DFT results

1. am-InGaZnO4, O atom (bonded to 1 In, 1 Ga and 2 Zn; to 2 In and 2 Zn without the defect; 1.90 Å from the defect) at an O vacancy (charge 0; the missing O was bonded to 2 In, 1 Ga and 1 Zn; nearest metals In at 1.9 Å, Zn at 2.0 Å, Ga at 2.0 Å, In at 2.1 Å and Zn at 3.3 Å): HSE06 on r²SCAN geometries (remark: such values missed their lab check; a learned potential made the glass) quadrupole coupling C_Q of ¹⁷O 3.01 MHz
2. reduced-density amorphous SiO2, one CH4 molecule, at one cell's bottleneck, in a ring of 10 Si and 10 O atoms, centred 2.79 Å from the nearest atom of the undisturbed glass, closest contact H to O 2.42 Å: PBE0-D3(BJ) on r²SCAN+rVV10 geometries (remark: not checked against measurements; the glass is a bond-switching model) barrier to permeation (highest point of the easiest path through the glass, relative to the free gas) -0.03 eV, barrier to diffusion (highest point of the easiest path through the glass, relative to the lowest site) 0.29 eV